Simulation summary

Within RPBE, P at the Mo/TaN coincidence phase boundary, (110) plane of Mo against the N-terminated (0001) plane of WC-type TaN (1 solute per 1.05 nm², 15:14 surface unit cell match, twist angle 0.4°, TaN strain 1.4% and -0.7%) (remark: not checked against measurements; an idealized interface, with no sites tried inside the TaN) is found to have a lowest segregation energy, referenced to a substitutional site in bulk Mo (negative values favour segregation) of -0.55 eV.

An O atom (bonded to C and P; one of 3 alike) of intact adsorbed PO(OMe)3 on bare Cu(111) surface (at a coverage of 1.14/nm²) was studied in RPBE ΔSCF on r2SCAN+rVV10 geometries (remark: its lab check passed, but had no case like this; the hole is probably overscreened in this small cell; a charge-transfer final state, so the main line may lie higher), where its O 1s binding energy (referenced to the Fermi level, calibrated to one measured line) equals 534.22 eV.

An O atom (bonded to 3 Ga; 3.27 Å from the defect) at interstitial H (charge -1; as a hydroxyl; nearest metals Ga at 2.5 Å, Ga at 2.6 Å, In at 2.8 Å, In at 3.0 Å and In at 3.1 Å) in amorphous In-Ga-O with In:Ga = 1:2 was studied in LAK on r2SCAN geometries (remark: such values missed their lab check; a learned potential made the glass; metals trap two of the electrons, and in HSE06 such forms are almost never as stable as charge +1; includes a lasting rearrangement of the glass), where its NQCC C_Q for ¹⁷O equals -3.12 MHz.

An O atom (bonded to 1 In and 2 Ga; 3.19 Å from the defect) at interstitial H (charge -1; as H on metal; nearest metals Ga at 1.5 Å, In at 2.5 Å, Ga at 2.8 Å, Ga at 2.9 Å and Ga at 3.2 Å) in amorphous In-Ga-O with In:Ga = 1:5 was studied in r²SCAN (remark: not checked against measurements; a learned potential made the glass; usually not the lowest form at this charge; without the cell's charged background, about 0.2 eV higher per unit of positive charge; with the core hole its sign may differ), where its initial-state O 1s binding energy relative to the average for oxygen in the defect-free film equals -0.17 eV and its initial-state O 1s core-level binding energy shift relative to the same atom in the defect-free structure equals 0.06 eV.

The recoil ejection of SiF from the surface of α-cristobalite SiO2(101) surface with 4.9 F atoms per nm² (kick 50° from the outward normal at a random open azimuth to the group SiF as a whole, which has 3 Si-O bonds to the surface and whose Si lies 1.45 Å below the highest atom, 1.63 nm² cell at 0 K, one trajectory after a recoil of 29.55 eV) was studied in r2SCAN molecular dynamics, where its net restoring force F acting on the recoiling SiF at 90.76 fs equals 0.32 eV/Å.

the gas-phase dissociation Ti(C5Me5)H3 → Ti(C5Me5)H2 + H was studied in PBE0-D3(BJ)//ωB97X-D3(BJ) (remark: not checked against measurements), where its bond dissociation energy at 0 K equals 2.32 eV.

the surface reaction SiClN(CH3)2_ads → N(CH3)2_ads + SiCl_ads at the Co/Si-terminated (110) surface of CoSi2 was studied in optB88-vdW//rev-vdW-DF2 (remark: the same calculation in rev-vdW-DF2 missed its lab check), where its energy barrier for the surface reaction from the adsorbed initial state equals 0.47 eV.

Within optB88-vdW//rev-vdW-DF2, the reaction Ir(C2H4)2(acac)* → Ir(C2H4)(acac)* + C2H4* on Ir(211) precovered with 1.6 acac per nm² (1.82 nm² cell, acac: acetylacetonate) (remark: the same calculation in rev-vdW-DF2 missed its lab check on clean surfaces' barriers; the layer has a lower arrangement that the search missed; the barrier may be too high, as the path starts above the reactants' lowest state; the layer rearranges into a higher form than its reference, and a lower one may exist; the search may have missed a lower arrangement of the layer; DFT didn't follow the whole path) is found to have an energy barrier for the surface reaction from the adsorbed initial state of 0.63 eV and a saddle-point energy with respect to the gaseous reactant of -1.97 eV.